Calculated properties

bare TiN(100) versus amorphous SiO2 with 4.1 OH per nm², initial uptake of MoCl5 after the inhibitor benzotriazole (100 Pa; a layer with a one-molecule gap in each cell wherever it stays), p_precursor = 10 Pa
functional: transition-state theory on r²SCAN+rVV10 (no better than guessing on published processes)
remark: this method missed its lab check on sticking probabilities; first steps on ideal surfaces, not a film's selectivity; one patch of a glass that a learned potential made; the slab has a lower form; this approach missed its lab check on selectivity; uptake on SiO2 may be too low; uptake on TiN(100) is rough
orders of magnitude in uptake-rate ratio, TiN(100) over SiO2, at 250 °C: -4.7
orders of magnitude in uptake-rate ratio, TiN(100) over SiO2, at 400 °C: -3.7